Y-Zn-Al compound Y2ZnAl (No. 225)
functional: vdW-DF-C09
remark: doubtful: it includes the strain energy of another functional's geometry
E_f: -0.42 eV atom⁻¹